Simulation summary

compound, system, theory, remark, NQCC C_Q for ¹⁷O [MHz], electric-field-gradient (EFG) asymmetry η
am-InGaZnO4, "O atom (of a hydroxyl; neighbours Zn at 2.05 Å (which has 4 O), Zn at 2.09 Å (5 O), In at 2.28 Å (6 O); H at 0.971 Å; 0.97 Å from the defect) at interstitial H (charge +1; as a hydroxyl; nearest metals Zn at 2.3 Å, Zn at 2.3 Å, Zn at 2.5 Å, In at 2.6 Å and Ga at 2.9 Å)", DFT-r2SCAN, such values missed their lab check; a learned potential made the glass, -5.69, 0.24